Simulation summary

## Hf6MnSi2 [P-62m, hexagonal]
r2SCAN results
T_C: 310 K
spin-wave stiffness constant D: 489 meV Å²
A_exch: 2.9 pJ/m

## Ba3PtO5 [P4/mbm, tetragonal]
r2SCAN results
T_C: 109 K
molecular-field ordering temperature: 124 K
paramagnetic Curie temperature θ_p: 124 K
magnon band width: 44 meV